DFT results

At the r2SCAN level, a (001)-oriented surface of Y5Ta2O12 in No. 12 (Y-terminated, with 2 O beneath) shows a work function of 2.54 eV.
According to r2SCAN, a (001)-oriented surface of NdRu2Ge2 in No. 139 (Ge-terminated, with 2 Ru beneath) has a work function of 4.95 eV.